Calculated properties

At the r2SCAN level, Mn diffusion via vacancies in TiAlN₂ (titanium aluminum nitride) [#141] (alloy with ordered site occupancy, diffusing atom at a N lattice site, forming a pair with a missing N atom) shows a Bader atomic charge of manganese in the transition-state configuration of -1.54 e, a Mn magnetic moment at the saddle point of 0.0 μ_B, a V_rel (saddle point) of 16.1 Å^3, a nearest manganese-nitrogen distance at the transition state of 1.87 angstrom, a nearest manganese-titanium distance at the transition state of 1.99 angstrom and a nearest manganese-aluminum distance at the transition state of 2.22 angstrom.